compound & symmetry & case & method & remark & result \\
\hline
LaO$_4$Ta & I4$_1$/amd, tetragonal & - & MACE-MPA-0 (machine-learned potential) & - & elastic constant C44 28.13 GPa; Poisson's ratio (Hill average) 0.355; longitudinal speed of sound in a polycrystal 5.017 km/s; transverse speed of sound in a polycrystal 2.375 km/s; elastic Debye temperature 310.6 K \\
Gd$_3$OTi & P$\bar{4}$m2, tetragonal & in the unit cell of Gd$_3$ZrO & r²SCAN & doubtful & elastic constant C44 48.74 GPa; Poisson's ratio (Hill average) 0.264; longitudinal speed of sound in a polycrystal 3.786 km/s; transverse speed of sound in a polycrystal 2.145 km/s; elastic Debye temperature 247.5 K \\
MgNa$_2$Se$_4$Sn & I$\bar{4}$, tetragonal & - & PET-OMat-S (machine-learned potential) & doubtful: it relaxed to a cell whose proportions differ from the given one's by over 8% & elastic constant C44 12.74 GPa; Poisson's ratio (Hill average) 0.346; longitudinal speed of sound in a polycrystal 3.237 km/s; transverse speed of sound in a polycrystal 1.569 km/s; elastic Debye temperature 167.4 K \\
CrNi3 & P63/mmc & - & MACE-MPA-0 (machine-learned potential) & not the ground state & elastic constant C44 79.73 GPa; Poisson's ratio (Hill average) 0.279; longitudinal speed of sound in a polycrystal 6.210 km/s; transverse speed of sound in a polycrystal 3.440 km/s; elastic Debye temperature 510.4 K \\
CaMnO$_6$W & P312, trigonal & - & MACE-MPA-0 (machine-learned potential) & - & elastic constant C44 41.12 GPa; Poisson's ratio (Hill average) 0.287; longitudinal speed of sound in a polycrystal 5.606 km/s; transverse speed of sound in a polycrystal 3.062 km/s; elastic Debye temperature 432.8 K \\
Cl$_6$CoSn & R$\bar{3}$, rhombohedral & - & GGA-PBEsol & - & elastic constant C44 28.97 GPa; largest spin moment on one atom 2.402 μB; Poisson's ratio (Hill average) 0.213; longitudinal speed of sound in a polycrystal 4.041 km/s; transverse speed of sound in a polycrystal 2.441 km/s; elastic Debye temperature 286.6 K \\
BiHInRb & P3m1, trigonal & - & SG4 & - & elastic constant C44 11.51 GPa; Poisson's ratio (Hill average) 0.258; longitudinal speed of sound in a polycrystal 2.453 km/s; transverse speed of sound in a polycrystal 1.401 km/s; elastic Debye temperature 148.7 K \\
ZnGd3O & R-3m & on the lattice of MgGd3O & GGA-PBEsol & - & elastic constant C44 43.00 GPa; largest spin moment on one atom 6.949 μB; Poisson's ratio (Hill average) 0.229; longitudinal speed of sound in a polycrystal 3.700 km/s; transverse speed of sound in a polycrystal 2.193 km/s; elastic Debye temperature 256.7 K \\
F$_6$MgSn & R$\bar{3}$, rhombohedral & - & SevenNet-0 (machine-learned potential) & - & elastic constant C44 35.31 GPa; Poisson's ratio (Hill average) 0.023; longitudinal speed of sound in a polycrystal 3.786 km/s; transverse speed of sound in a polycrystal 2.646 km/s; elastic Debye temperature 348.9 K \\
Hf$_3$O$_{12}$RuSr$_4$ & P4/mmm, tetragonal & - & SevenNet-0 (machine-learned potential) & - & elastic constant C44 68.34 GPa; Poisson's ratio (Hill average) 0.279; longitudinal speed of sound in a polycrystal 6.228 km/s; transverse speed of sound in a polycrystal 3.449 km/s; elastic Debye temperature 476.4 K \\
NNbV & P4/nmm, tetragonal & - & GGA-PBEsol & - & elastic constant C44 124.9 GPa; Poisson's ratio (Hill average) 0.266; longitudinal speed of sound in a polycrystal 8.041 km/s; transverse speed of sound in a polycrystal 4.543 km/s; elastic Debye temperature 668.2 K \\
Cl$_4$I$_2$Rb$_2$Te & I4/m, tetragonal & in the unit cell of Cs$_2$TeCl$_4$I$_2$ & PET-OMat-S (machine-learned potential) & - & elastic constant C44 3.01 GPa; Poisson's ratio (Hill average) 0.183; longitudinal speed of sound in a polycrystal 1.480 km/s; transverse speed of sound in a polycrystal 0.922 km/s; elastic Debye temperature 87.18 K \\
Cu$_2$MnPt$_2$ & R$\bar{3}$m, rhombohedral & in the unit cell of Pt$_2$Cu$_2$Al & PET-OMat-S (machine-learned potential) & - & elastic constant C44 63.39 GPa; Poisson's ratio (Hill average) 0.309; longitudinal speed of sound in a polycrystal 4.269 km/s; transverse speed of sound in a polycrystal 2.243 km/s; elastic Debye temperature 309.4 K \\
Pb$_3$STe$_3$Zn & R3m, rhombohedral & - & PET-OMat-S (machine-learned potential) & - & elastic constant C44 1.61 GPa; Poisson's ratio (Hill average) 0.419 \\
Fe$_2$Ni$_7$ & P$\bar{6}$2m, hexagonal & - & EAM (force field) & - & elastic constant C44 3.49 GPa; Poisson's ratio (Hill average) 0.415; longitudinal speed of sound in a polycrystal 5.335 km/s; transverse speed of sound in a polycrystal 2.028 km/s; elastic Debye temperature 308.4 K \\
Ca$_3$InNi$_8$ & R3m, rhombohedral & - & PET-OMat-S (machine-learned potential) & - & elastic constant C44 43.19 GPa; Poisson's ratio (Hill average) 0.302; longitudinal speed of sound in a polycrystal 5.010 km/s; transverse speed of sound in a polycrystal 2.670 km/s; elastic Debye temperature 360.5 K \\